Relaxed structures from a DFT study of B on Si's site at the C core of the basal 90° Shockley partial in SiC (P63mc)

They can include metastable forms and reference structures, such as a clean host or a free molecule. Learned potentials proposed many of the starting structures, and made any amorphous part.

The defect in the dipole's cell (BC448Si447, charge -1), relaxed in r2SCAN:
896
Lattice="19.5304 -20.1947 -1.4829 17.7455 20.1947 1.5496 0 0 12.3107" pbc="T T T"
C 7.012 -2.977 -0.08
Si 5.337 -2.252 -0.102
C 19.104 -17.97 -0.037
Si 20.905 -17.347 -0.036
C 20.985 -15.452 -0.012
C 15.689 -15.424 -0.016
Si 17.464 -14.801 -0.01
Si 22.78 -14.829 -0.005
C 17.499 -12.908 0.012
C 22.815 -12.922 0.022
Si 15.737 -12.274 0.014
Si 21.043 -12.287 0.02
Si 26.392 -12.32 0.045
C 10.429 -10.414 0.024
C 15.736 -10.396 0.033
C 21.052 -10.391 0.04
Si 13.962 -9.775 0.033
Si 19.273 -9.759 0.041
Si 24.621 -9.75 0.049
C 8.648 -7.95 0.006
Si 10.42 -7.35 0.039
C 31.813 -5.317 0.026
Si 6.938 -4.846 -0.03
Si 28.179 -4.576 0.036
C 33.736 -2.811 -0.009
C 28.169 -2.601 0.001
Si 31.968 -2.149 -0.024
C 26.4 -10.399 0.052
C 13.94 -7.898 0.052
C 19.25 -7.863 0.061
C 24.616 -7.831 0.065
C 29.973 -7.826 0.051
Si 15.694 -7.254 0.061
Si 21.022 -7.231 0.066
Si 26.4 -7.179 0.066
C 10.413 -5.506 0.064
C 15.642 -5.372 0.087
C 20.967 -5.339 0.088
C 26.383 -5.256 0.081
Si 12.136 -4.808 0.087
Si 17.388 -4.725 0.092
Si 22.736 -4.693 0.096
C 12.084 -2.931 0.134
C 17.274 -2.834 0.116
C 22.619 -2.799 0.126
Si 15.473 -2.214 0.127
Si 20.789 -2.187 0.12
Si 26.224 -2.075 0.132
C 20.573 -0.304 0.139
Si 18.763 0.322 0.13
Si 10.33 -2.359 0.186
C 15.245 -0.333 0.153
Si 13.398 0.275 0.212
Si 24.045 0.37 0.196
C 25.841 -0.219 0.301
C 9.943 -0.506 0.573
C 8.339 -0.55 1.108
C 29.62 -0.194 1.302
C 4.438 -2.876 1.448
Si 7.902 -2.377 1.441
Si 2.717 -2.213 1.45
C 2.933 -0.319 1.41
Si 4.768 0.29 1.367
Si 31.411 0.387 1.423
C 4.941 2.182 1.428
Si 6.788 2.759 1.438
Si 18.247 -17.333 1.505
C 23.659 -15.473 1.53
C 18.329 -15.441 1.526
Si 14.833 -14.775 1.527
Si 20.112 -14.813 1.531
C 14.857 -12.893 1.549
Si 7.768 -7.345 1.539
C 7.782 -5.492 1.522
C 30.998 -2.758 1.528
Si 34.671 -2.185 1.523
Si 29.208 -2.05 1.499
C 34.88 -0.291 1.487
Si 36.686 0.333 1.498
C 31.586 2.276 1.497
Si 33.361 2.883 1.51
Si 28.166 3.022 1.525
C 6.823 4.672 1.493
C 28.178 4.87 1.54
Si 29.948 5.453 1.538
Si 10.43 10.435 1.543
C 15.8 12.309 1.53
C 21.1 12.284 1.534
Si 17.585 12.931 1.527
Si 22.873 12.89 1.535
Si 12.242 12.973 1.528
C 17.645 14.824 1.505
C 22.91 14.765 1.512
Si 14.1 15.485 1.502
Si 19.437 15.452 1.5
C 19.555 17.349 1.469
Si 17.813 17.995 1.469
C 20.152 -12.913 1.554
C 25.489 -12.948 1.576
Si 13.091 -12.269 1.551
Si 18.384 -12.282 1.555
Si 23.715 -12.298 1.567
C 13.088 -10.404 1.568
C 18.388 -10.394 1.575
C 23.726 -10.39 1.583
Si 11.313 -9.803 1.566
Si 16.613 -9.763 1.576
Si 21.943 -9.755 1.583
Si 27.292 -9.75 1.594
C 11.301 -7.943 1.578
C 16.587 -7.874 1.596
C 21.928 -7.851 1.602
C 27.296 -7.819 1.601
Si 13.052 -7.291 1.593
Si 18.35 -7.241 1.603
Si 23.707 -7.21 1.607
Si 29.08 -7.172 1.589
C 13.017 -5.422 1.62
C 18.293 -5.354 1.626
C 23.665 -5.31 1.628
C 29.093 -5.236 1.576
Si 9.545 -4.906 1.603
Si 14.744 -4.742 1.629
Si 20.051 -4.713 1.632
Si 30.924 -4.66 1.562
Si 25.445 -4.645 1.631
C 10.528 1.97 1.647
C 15.935 2.201 1.649
C 21.248 2.23 1.646
C 26.43 2.391 1.638
Si 12.276 2.726 1.646
Si 17.695 2.834 1.64
Si 22.985 2.877 1.646
C 12.232 4.654 1.603
C 17.613 4.725 1.611
C 22.92 4.761 1.611
Si 8.635 5.272 1.562
Si 14.012 5.318 1.603
Si 19.376 5.364 1.607
Si 24.662 5.433 1.596
C 8.637 7.213 1.555
C 13.99 7.233 1.578
C 19.339 7.257 1.584
C 24.643 7.302 1.578
C 29.954 7.321 1.559
Si 12.203 7.857 1.569
Si 17.556 7.878 1.579
Si 22.868 7.896 1.579
Si 28.18 7.924 1.562
C 12.206 9.776 1.55
C 17.55 9.77 1.557
C 22.856 9.767 1.563
Si 15.775 10.405 1.551
Si 21.089 10.398 1.556
Si 26.397 10.384 1.566
C 9.561 -3.084 1.669
C 14.641 -2.851 1.661
C 19.932 -2.821 1.656
C 25.35 -2.745 1.668
Si 12.846 -2.224 1.68
Si 18.12 -2.2 1.656
Si 23.484 -2.156 1.669
C 12.489 -0.35 1.747
C 17.915 -0.316 1.67
C 23.217 -0.278 1.721
Si 16.092 0.307 1.682
Si 21.415 0.338 1.682
B 10.737 0.191 1.809
Si 26.622 0.545 1.883
Si 7.525 0.202 2.739
Si 28.832 0.549 2.805
C 5.625 -0.361 2.874
C 19.104 -17.97 3.041
Si 20.905 -17.347 3.041
Si 6.94 -4.844 3.045
C 7.017 -2.974 2.993
Si 5.34 -2.249 2.973
C 32.237 -0.262 2.976
Si 2.078 0.32 2.957
Si 34.037 0.349 3.02
C 7.691 2.099 2.965
C 2.243 2.212 2.98
C 34.206 2.24 3.046
C 29.008 2.396 3.042
Si 4.062 2.823 2.975
Si 30.767 2.945 3.044
Si 5.935 5.327 3.032
C 14.976 14.841 3.044
C 20.29 14.807 3.044
Si 22.073 15.424 3.041
Si 16.78 15.465 3.04
C 16.896 17.363 3.013
C 20.985 -15.452 3.066
C 15.689 -15.424 3.062
Si 17.464 -14.801 3.068
Si 22.78 -14.83 3.073
C 17.499 -12.908 3.09
C 22.816 -12.922 3.099
Si 15.737 -12.274 3.091
Si 21.044 -12.287 3.098
Si 26.393 -12.321 3.122
C 10.429 -10.414 3.102
C 15.736 -10.396 3.11
C 21.052 -10.391 3.117
C 26.4 -10.399 3.129
Si 13.962 -9.775 3.111
Si 19.273 -9.759 3.118
Si 24.621 -9.75 3.127
C 8.648 -7.95 3.084
C 13.94 -7.898 3.129
C 19.25 -7.863 3.138
C 24.616 -7.831 3.142
C 29.973 -7.826 3.129
Si 10.42 -7.349 3.116
Si 15.694 -7.254 3.138
Si 21.022 -7.23 3.144
Si 26.4 -7.179 3.144
C 10.413 -5.505 3.139
C 31.813 -5.317 3.104
Si 28.179 -4.576 3.113
C 33.736 -2.811 3.069
C 28.169 -2.601 3.078
Si 31.968 -2.149 3.053
Si 9.572 2.633 3.113
C 9.534 4.602 3.111
C 14.934 4.706 3.148
C 25.545 4.833 3.136
C 30.812 4.818 3.071
Si 11.319 5.281 3.128
Si 16.705 5.349 3.144
Si 22.029 5.382 3.145
Si 27.3 5.468 3.09
C 11.311 7.214 3.109
C 16.67 7.25 3.12
C 21.995 7.268 3.122
C 27.295 7.328 3.1
Si 9.532 7.858 3.093
Si 14.882 7.867 3.113
Si 20.218 7.883 3.119
Si 25.519 7.915 3.113
C 9.537 9.786 3.083
C 14.881 9.77 3.093
C 20.207 9.767 3.098
C 25.511 9.774 3.106
Si 13.104 10.414 3.086
Si 18.437 10.403 3.092
Si 23.738 10.389 3.099
C 13.127 12.328 3.069
C 18.458 12.299 3.07
C 23.74 12.261 3.079
Si 14.92 12.943 3.065
Si 20.235 12.919 3.068
C 15.642 -5.372 3.162
C 20.967 -5.339 3.166
C 26.383 -5.256 3.158
Si 12.135 -4.805 3.161
Si 17.387 -4.724 3.168
Si 22.736 -4.693 3.173
C 12.081 -2.927 3.207
C 17.272 -2.834 3.192
C 22.619 -2.799 3.203
Si 10.323 -2.356 3.219
Si 15.47 -2.213 3.199
Si 20.789 -2.187 3.197
Si 26.224 -2.075 3.21
C 15.233 -0.333 3.222
C 20.573 -0.303 3.217
Si 13.374 0.276 3.248
Si 18.762 0.322 3.206
C 13.241 2.169 3.198
C 18.603 2.215 3.183
C 23.866 2.261 3.191
Si 15.008 2.81 3.182
Si 20.353 2.85 3.18
Si 25.568 2.971 3.175
C 20.275 4.737 3.151
Si 24.045 0.37 3.273
C 25.841 -0.219 3.379
C 9.947 -0.543 3.451
C 8.309 -0.548 4.188
C 29.62 -0.194 4.379
Si 4.768 0.29 4.438
C 4.44 -2.875 4.525
Si 7.902 -2.377 4.516
Si 2.718 -2.213 4.527
C 2.933 -0.319 4.487
Si 31.411 0.387 4.501
C 4.942 2.182 4.505
Si 6.79 2.76 4.51
C 19.555 17.349 4.546
Si 17.813 17.996 4.546
C 18.008 19.891 4.519
Si 18.247 -17.333 4.582
C 23.66 -15.473 4.607
C 18.329 -15.441 4.603
Si 14.833 -14.775 4.605
Si 20.113 -14.813 4.608
C 14.857 -12.893 4.627
C 20.152 -12.913 4.632
Si 13.091 -12.269 4.628
Si 18.384 -12.282 4.633
Si 23.715 -12.298 4.644
C 13.088 -10.404 4.645
Si 11.313 -9.802 4.644
Si 7.769 -7.343 4.616
C 7.783 -5.49 4.599
Si 30.924 -4.66 4.64
C 30.999 -2.758 4.606
Si 34.671 -2.185 4.601
Si 29.208 -2.05 4.577
C 34.88 -0.291 4.564
Si 36.686 0.333 4.576
C 31.586 2.276 4.574
Si 33.361 2.882 4.588
Si 28.166 3.022 4.602
C 6.823 4.672 4.57
C 28.178 4.87 4.618
Si 8.635 5.27 4.63
Si 29.948 5.453 4.616
C 8.639 7.212 4.63
C 29.954 7.321 4.636
Si 12.203 7.858 4.645
Si 28.18 7.924 4.64
C 12.206 9.776 4.628
C 17.55 9.77 4.634
C 22.856 9.767 4.64
Si 10.43 10.435 4.621
Si 15.775 10.405 4.628
Si 21.089 10.398 4.634
Si 26.397 10.384 4.644
C 15.8 12.309 4.607
C 21.101 12.284 4.611
Si 17.585 12.931 4.604
Si 22.873 12.891 4.613
Si 12.242 12.973 4.605
C 17.645 14.824 4.582
C 22.911 14.766 4.589
Si 14.1 15.485 4.58
Si 19.437 15.452 4.578
C 25.49 -12.947 4.654
C 18.388 -10.394 4.653
C 23.726 -10.39 4.661
Si 16.613 -9.763 4.654
Si 21.943 -9.755 4.661
Si 27.292 -9.75 4.671
C 11.301 -7.942 4.655
C 16.587 -7.874 4.674
C 21.928 -7.851 4.68
C 27.296 -7.819 4.679
Si 13.052 -7.291 4.67
Si 18.35 -7.241 4.68
Si 23.707 -7.21 4.685
Si 29.08 -7.172 4.667
C 13.017 -5.42 4.696
C 18.293 -5.354 4.703
C 23.665 -5.31 4.705
C 29.093 -5.236 4.654
Si 9.546 -4.901 4.676
Si 14.748 -4.747 4.706
Si 20.051 -4.713 4.709
Si 25.445 -4.645 4.708
C 9.566 -3.075 4.736
C 14.649 -2.858 4.739
C 19.931 -2.82 4.733
C 25.35 -2.745 4.746
Si 18.119 -2.2 4.732
Si 23.484 -2.156 4.747
C 17.912 -0.316 4.745
C 10.512 2.083 4.726
C 15.935 2.201 4.726
C 21.248 2.23 4.724
C 26.43 2.391 4.716
Si 12.299 2.761 4.72
Si 17.695 2.834 4.717
Si 22.985 2.877 4.723
C 12.237 4.669 4.681
C 17.613 4.725 4.689
C 22.921 4.761 4.688
Si 14.017 5.326 4.68
Si 19.376 5.364 4.685
Si 24.662 5.433 4.674
C 13.992 7.237 4.656
C 19.339 7.257 4.661
C 24.643 7.302 4.655
Si 17.557 7.878 4.656
Si 22.868 7.896 4.657
Si 12.861 -2.253 4.754
C 12.573 -0.377 4.837
C 23.217 -0.278 4.799
Si 16.088 0.307 4.752
Si 21.415 0.338 4.76
Si 10.696 0.182 4.921
Si 26.622 0.545 4.961
Si 7.501 0.205 5.82
Si 28.832 0.549 5.883
C 5.621 -0.359 5.954
Si 2.078 0.32 6.035
C 7.688 2.105 6.046
C 19.105 -17.97 6.119
Si 20.905 -17.347 6.118
C 20.985 -15.452 6.143
C 15.689 -15.424 6.14
Si 17.464 -14.801 6.145
Si 6.939 -4.846 6.122
C 7.016 -2.976 6.07
C 33.736 -2.811 6.146
Si 5.339 -2.251 6.051
Si 31.968 -2.149 6.131
C 32.237 -0.262 6.054
Si 34.037 0.349 6.098
C 2.243 2.212 6.058
C 34.206 2.24 6.124
C 29.008 2.396 6.119
Si 4.062 2.823 6.052
Si 30.767 2.945 6.121
C 30.812 4.818 6.149
Si 5.936 5.328 6.109
C 13.126 12.328 6.147
C 18.458 12.299 6.147
Si 14.92 12.943 6.142
Si 20.235 12.919 6.146
C 14.976 14.841 6.122
C 20.291 14.808 6.122
Si 22.074 15.425 6.118
Si 16.78 15.465 6.117
C 16.896 17.363 6.091
Si 22.78 -14.83 6.15
C 17.499 -12.908 6.168
C 22.816 -12.922 6.177
Si 15.737 -12.274 6.169
Si 21.044 -12.288 6.175
Si 26.391 -12.318 6.2
C 10.429 -10.413 6.18
C 15.736 -10.395 6.188
C 21.053 -10.391 6.195
C 26.399 -10.398 6.207
Si 13.962 -9.775 6.188
Si 19.273 -9.76 6.196
Si 24.62 -9.749 6.204
C 8.648 -7.949 6.161
C 13.94 -7.898 6.207
C 19.25 -7.863 6.216
C 24.616 -7.831 6.22
C 29.973 -7.826 6.207
Si 10.419 -7.349 6.193
Si 15.694 -7.255 6.216
Si 21.022 -7.231 6.222
Si 26.399 -7.179 6.221
C 10.411 -5.502 6.217
C 15.643 -5.374 6.241
C 20.967 -5.339 6.243
C 26.383 -5.256 6.236
C 31.813 -5.317 6.182
Si 12.137 -4.811 6.24
Si 17.389 -4.726 6.246
Si 28.179 -4.576 6.191
C 28.169 -2.601 6.156
Si 9.55 2.685 6.212
C 9.53 4.623 6.196
C 14.935 4.709 6.226
C 20.275 4.737 6.229
C 25.545 4.833 6.214
Si 11.321 5.291 6.209
Si 16.707 5.351 6.222
Si 22.029 5.382 6.223
Si 27.3 5.468 6.168
C 11.311 7.218 6.188
C 16.671 7.251 6.198
C 21.995 7.268 6.2
C 27.295 7.328 6.178
Si 9.531 7.859 6.17
Si 14.883 7.87 6.191
Si 20.218 7.883 6.196
Si 25.519 7.915 6.19
C 9.537 9.786 6.16
C 14.882 9.771 6.17
C 20.207 9.768 6.176
C 25.511 9.775 6.184
Si 13.104 10.414 6.164
Si 18.438 10.403 6.17
Si 23.738 10.389 6.176
C 23.74 12.261 6.157
Si 22.736 -4.693 6.251
C 12.084 -2.93 6.288
C 17.275 -2.835 6.271
C 22.619 -2.799 6.281
Si 10.319 -2.397 6.307
Si 15.476 -2.217 6.279
Si 20.789 -2.187 6.275
Si 26.224 -2.075 6.287
C 15.25 -0.334 6.306
C 20.572 -0.304 6.294
Si 13.417 0.278 6.346
Si 18.762 0.322 6.282
C 13.244 2.171 6.275
C 18.603 2.215 6.26
C 23.866 2.261 6.268
Si 15.015 2.815 6.26
Si 20.353 2.85 6.257
Si 25.568 2.971 6.253
Si 24.045 0.37 6.351
C 25.841 -0.219 6.456
C 9.898 -0.568 6.602
C 8.309 -0.556 7.261
C 29.62 -0.194 7.457
Si 4.765 0.291 7.519
C 4.44 -2.875 7.603
Si 7.894 -2.387 7.598
Si 2.717 -2.213 7.605
C 2.933 -0.318 7.566
C 34.881 -0.291 7.642
Si 31.411 0.387 7.579
C 4.941 2.183 7.584
Si 6.785 2.764 7.592
C 6.822 4.675 7.649
C 19.556 17.349 7.624
Si 17.813 17.995 7.624
C 18.008 19.891 7.597
Si 18.247 -17.333 7.66
C 23.659 -15.473 7.686
C 18.329 -15.441 7.681
Si 14.833 -14.775 7.682
Si 20.113 -14.813 7.686
C 14.857 -12.893 7.704
C 20.152 -12.913 7.71
C 25.49 -12.947 7.732
Si 13.091 -12.269 7.706
Si 18.384 -12.282 7.71
Si 23.715 -12.297 7.722
C 13.087 -10.403 7.723
C 18.389 -10.394 7.73
C 23.726 -10.39 7.739
Si 11.312 -9.801 7.722
Si 16.613 -9.763 7.731
Si 21.943 -9.755 7.738
Si 27.292 -9.75 7.75
C 11.3 -7.941 7.733
Si 7.768 -7.345 7.694
Si 13.052 -7.293 7.748
Si 29.08 -7.172 7.745
C 7.781 -5.491 7.677
C 29.093 -5.236 7.732
Si 30.924 -4.66 7.718
C 30.999 -2.758 7.684
Si 34.671 -2.185 7.679
Si 29.208 -2.05 7.655
Si 36.686 0.333 7.654
C 31.586 2.276 7.652
Si 33.361 2.883 7.665
Si 28.166 3.022 7.68
C 28.178 4.87 7.696
Si 8.63 5.282 7.716
Si 29.948 5.453 7.693
C 8.637 7.218 7.71
C 13.992 7.239 7.734
C 19.339 7.258 7.739
C 24.643 7.302 7.733
C 29.954 7.321 7.714
Si 12.203 7.861 7.724
Si 17.557 7.878 7.734
Si 22.868 7.896 7.735
Si 28.18 7.925 7.718
C 12.206 9.777 7.705
C 17.55 9.771 7.712
C 22.856 9.767 7.718
Si 10.429 10.435 7.698
Si 15.775 10.406 7.706
Si 21.089 10.398 7.711
Si 26.397 10.384 7.721
C 15.8 12.309 7.685
C 21.1 12.284 7.689
Si 17.585 12.931 7.682
Si 22.873 12.89 7.69
Si 12.242 12.973 7.683
C 17.645 14.824 7.66
C 22.911 14.765 7.666
Si 14.1 15.485 7.657
Si 19.437 15.453 7.655
C 16.588 -7.874 7.752
C 21.928 -7.851 7.757
C 27.296 -7.819 7.757
Si 18.351 -7.241 7.758
Si 23.707 -7.21 7.762
C 13.017 -5.422 7.776
C 18.294 -5.355 7.781
C 23.665 -5.31 7.783
Si 9.544 -4.908 7.759
Si 14.75 -4.749 7.785
Si 20.051 -4.713 7.787
Si 25.445 -4.645 7.786
C 9.561 -3.081 7.825
C 14.65 -2.859 7.817
C 19.932 -2.821 7.811
C 25.35 -2.745 7.824
Si 12.864 -2.256 7.836
Si 18.121 -2.201 7.811
Si 23.484 -2.156 7.824
C 17.917 -0.316 7.825
Si 16.1 0.308 7.836
Si 21.414 0.338 7.837
C 10.511 2.086 7.803
C 15.937 2.201 7.804
C 21.248 2.23 7.801
C 26.43 2.39 7.794
Si 12.303 2.765 7.801
Si 17.697 2.835 7.795
Si 22.985 2.877 7.801
C 12.238 4.672 7.759
C 17.614 4.725 7.767
C 22.92 4.761 7.766
Si 14.019 5.328 7.758
Si 19.377 5.364 7.763
Si 24.662 5.433 7.751
C 12.576 -0.376 7.917
C 23.217 -0.278 7.876
Si 10.702 0.186 8.048
Si 26.622 0.545 8.038
Si 7.5 0.207 8.907
C 5.623 -0.36 9.031
Si 28.832 0.549 8.961
Si 5.338 -2.252 9.13
C 32.237 -0.262 9.131
Si 2.078 0.32 9.114
C 7.689 2.105 9.123
C 2.243 2.212 9.136
Si 4.061 2.823 9.132
C 19.104 -17.97 9.196
Si 20.905 -17.347 9.197
C 20.985 -15.452 9.221
C 15.689 -15.424 9.217
Si 17.464 -14.801 9.223
Si 22.78 -14.829 9.229
C 17.499 -12.908 9.245
Si 15.737 -12.274 9.247
C 8.648 -7.949 9.239
Si 6.938 -4.848 9.202
C 7.014 -2.977 9.152
C 33.736 -2.811 9.224
C 28.169 -2.601 9.234
Si 31.968 -2.149 9.209
Si 34.037 0.349 9.176
C 34.206 2.24 9.202
C 29.008 2.396 9.197
Si 30.767 2.945 9.199
C 30.812 4.818 9.227
Si 5.935 5.328 9.19
Si 27.3 5.468 9.246
C 9.537 9.787 9.238
C 14.882 9.772 9.248
Si 13.104 10.414 9.242
Si 18.437 10.403 9.247
C 13.126 12.328 9.225
C 18.458 12.299 9.225
C 23.74 12.261 9.235
Si 14.92 12.944 9.22
Si 20.235 12.919 9.223
C 14.976 14.841 9.2
C 20.291 14.808 9.2
Si 22.074 15.424 9.196
Si 16.78 15.465 9.195
C 16.896 17.363 9.169
C 22.816 -12.922 9.255
Si 21.043 -12.287 9.253
Si 26.392 -12.32 9.279
C 10.429 -10.414 9.257
C 15.736 -10.395 9.266
C 21.052 -10.391 9.273
C 26.4 -10.398 9.285
Si 13.962 -9.775 9.266
Si 19.273 -9.76 9.274
Si 24.621 -9.75 9.282
C 13.94 -7.898 9.285
C 19.25 -7.863 9.294
C 24.616 -7.831 9.298
C 29.973 -7.826 9.284
Si 10.419 -7.348 9.273
Si 15.695 -7.256 9.294
Si 21.022 -7.231 9.3
Si 26.399 -7.178 9.299
C 10.41 -5.501 9.299
C 15.643 -5.374 9.319
C 20.967 -5.339 9.321
C 26.383 -5.256 9.314
C 31.813 -5.317 9.26
Si 12.138 -4.812 9.32
Si 17.389 -4.726 9.324
Si 22.736 -4.693 9.329
Si 28.179 -4.576 9.269
C 17.276 -2.835 9.348
C 18.604 2.215 9.338
C 23.866 2.261 9.346
Si 9.552 2.688 9.299
Si 15.016 2.815 9.339
Si 20.354 2.851 9.335
Si 25.568 2.971 9.33
C 9.53 4.625 9.274
C 14.935 4.709 9.304
C 20.275 4.737 9.307
C 25.545 4.833 9.291
Si 11.321 5.292 9.289
Si 16.707 5.351 9.3
Si 22.029 5.382 9.301
C 11.311 7.219 9.265
C 16.671 7.251 9.276
C 21.995 7.268 9.277
C 27.295 7.328 9.255
Si 9.531 7.86 9.251
Si 14.883 7.87 9.27
Si 20.218 7.883 9.274
Si 25.519 7.915 9.268
C 20.207 9.768 9.254
C 25.511 9.775 9.262
Si 23.738 10.389 9.254
C 12.084 -2.931 9.367
C 22.619 -2.799 9.359
Si 10.321 -2.397 9.399
Si 15.477 -2.217 9.359
Si 20.789 -2.187 9.353
Si 26.224 -2.075 9.365
C 15.252 -0.334 9.384
C 20.574 -0.304 9.372
Si 13.42 0.277 9.433
Si 18.764 0.322 9.363
Si 24.045 0.37 9.429
C 13.245 2.171 9.353
C 25.84 -0.219 9.534
C 9.902 -0.566 9.707
C 8.314 -0.555 10.341
C 29.621 -0.194 10.535
C 2.934 -0.319 10.644
Si 4.768 0.291 10.601
Si 18.247 -17.333 10.738
C 4.438 -2.875 10.681
Si 7.894 -2.386 10.681
Si 2.717 -2.213 10.683
Si 29.208 -2.05 10.732
C 34.88 -0.291 10.72
Si 36.686 0.333 10.731
Si 31.411 0.387 10.656
C 4.941 2.182 10.662
C 31.586 2.276 10.73
Si 6.786 2.761 10.675
Si 33.361 2.883 10.743
C 6.822 4.673 10.727
C 17.645 14.824 10.738
C 22.91 14.765 10.745
Si 14.1 15.485 10.735
Si 19.437 15.452 10.733
C 19.555 17.349 10.701
Si 17.813 17.996 10.702
C 18.008 19.891 10.675
C 23.659 -15.473 10.763
C 18.329 -15.441 10.758
Si 14.833 -14.775 10.76
Si 20.112 -14.813 10.764
C 14.857 -12.893 10.782
C 20.152 -12.913 10.787
C 25.489 -12.948 10.81
Si 13.091 -12.269 10.784
Si 18.384 -12.282 10.788
Si 23.715 -12.298 10.8
C 13.088 -10.404 10.801
C 18.388 -10.394 10.808
C 23.726 -10.39 10.816
Si 11.313 -9.802 10.799
Si 16.613 -9.763 10.809
Si 21.943 -9.755 10.816
Si 27.292 -9.75 10.827
C 11.301 -7.943 10.811
C 16.587 -7.874 10.83
C 21.928 -7.851 10.835
C 27.296 -7.819 10.834
Si 7.769 -7.343 10.772
Si 13.052 -7.292 10.827
Si 18.35 -7.241 10.836
Si 23.707 -7.21 10.84
Si 29.08 -7.172 10.822
C 7.782 -5.489 10.756
C 29.093 -5.236 10.809
Si 9.546 -4.9 10.844
Si 30.924 -4.66 10.795
C 30.999 -2.758 10.761
Si 34.671 -2.185 10.756
Si 28.166 3.022 10.758
C 12.238 4.671 10.836
C 17.614 4.725 10.845
C 22.92 4.761 10.844
C 28.178 4.87 10.773
Si 8.633 5.274 10.8
Si 14.018 5.327 10.837
Si 19.377 5.364 10.841
Si 24.662 5.433 10.829
Si 29.948 5.453 10.771
C 8.638 7.214 10.789
C 13.992 7.238 10.811
C 19.339 7.258 10.817
C 24.643 7.302 10.811
C 29.954 7.321 10.792
Si 12.203 7.859 10.804
Si 17.557 7.878 10.812
Si 22.868 7.896 10.813
Si 28.179 7.924 10.795
C 12.206 9.777 10.784
C 17.55 9.77 10.79
C 22.856 9.768 10.796
Si 10.43 10.435 10.777
Si 15.775 10.406 10.784
Si 21.089 10.398 10.789
Si 26.397 10.385 10.799
C 15.8 12.309 10.763
C 21.1 12.284 10.767
Si 17.585 12.931 10.76
Si 22.873 12.89 10.768
Si 12.242 12.973 10.761
C 13.018 -5.422 10.854
C 18.294 -5.355 10.859
C 23.665 -5.31 10.861
Si 14.749 -4.748 10.863
Si 20.051 -4.713 10.865
Si 25.445 -4.645 10.864
C 9.563 -3.068 10.917
C 14.65 -2.858 10.894
C 19.932 -2.821 10.889
C 25.35 -2.745 10.901
Si 12.863 -2.254 10.918
Si 18.12 -2.201 10.89
Si 23.484 -2.156 10.902
C 17.916 -0.316 10.903
Si 16.096 0.308 10.918
Si 21.415 0.338 10.915
C 10.514 2.088 10.879
C 15.937 2.201 10.882
C 21.248 2.23 10.879
C 26.43 2.391 10.871
Si 12.302 2.764 10.882
Si 17.696 2.835 10.873
Si 22.985 2.877 10.879
C 12.577 -0.377 10.994
C 23.217 -0.278 10.954
Si 26.622 0.545 11.116
Si 10.703 0.19 11.169
Si 7.512 0.203 11.993
Si 28.832 0.549 12.038
C 5.627 -0.362 12.111
C 32.237 -0.262 12.209
Si 2.077 0.32 12.191
C 7.689 2.101 12.2
C 2.242 2.212 12.213
Si 4.061 2.823 12.209
C 16.896 17.363 12.246
Si 34.037 0.35 12.253
C 34.206 2.24 12.279
C 29.008 2.396 12.275
Si 30.767 2.945 12.277
C 30.812 4.818 12.304
Si 5.935 5.327 12.268
Si 27.3 5.468 12.323
C 11.311 7.215 12.343
C 27.295 7.328 12.333
Si 9.532 7.859 12.329
Si 14.882 7.868 12.349
Si 25.519 7.915 12.346
C 9.537 9.786 12.316
C 14.882 9.77 12.326
C 20.207 9.767 12.331
C 25.511 9.775 12.339
Si 13.104 10.414 12.32
Si 18.437 10.403 12.325
Si 23.738 10.389 12.332
C 13.127 12.328 12.302
C 18.458 12.299 12.303
C 23.74 12.261 12.313
Si 14.92 12.943 12.298
Si 20.235 12.919 12.301
C 14.976 14.841 12.277
C 20.29 14.807 12.277
Si 22.073 15.424 12.275
Si 16.78 15.465 12.273
C 13.245 2.169 12.428
C 18.604 2.215 12.416
C 23.866 2.261 12.424
Si 9.567 2.654 12.397
Si 15.011 2.812 12.416
Si 20.353 2.85 12.413
Si 25.568 2.971 12.408
C 9.532 4.611 12.356
C 14.935 4.707 12.381
C 20.275 4.737 12.384
C 25.545 4.833 12.369
Si 11.32 5.284 12.37
Si 16.705 5.35 12.378
Si 22.029 5.382 12.379
C 16.67 7.251 12.354
C 21.995 7.268 12.355
Si 20.218 7.883 12.352
C 18.008 19.891 13.752
